[DFT (PBEsol)] VTi2B6 in R-3m: formation energy from the elements = -1.0 eV atom⁻¹